First-principles data

formula & space group & functional & remark & result \\
\hline
TlHoTe2 & R-3m & PBEsol, with the gap widened to HSE06's & 4f levels left out & electronic permittivity with the gap widened to HSE06's 9.2; static permittivity with the gap widened to HSE06's 23.5 \\
SrY2B15H2 & I4/mmm & r²SCAN & - & least plasma energy over polarisations 0.49 eV; ratio of the second-greatest to the greatest of the three principal plasma energies 1; share of sunlight that a flat surface absorbs 50 %; transmittance of daylight through a film 10 nm thick 82 %; plasmonic quality −ε1/ε2 at 633 nm 0.00; reflectance at 633 nm 6 % \\